Compound & Space group & Theory & Magnetisation [T] & Spin polarisation at Fermi level [%] \\
\hline
LiPtF$_6$ & #163 & r²SCAN & 0.12 & -100 \\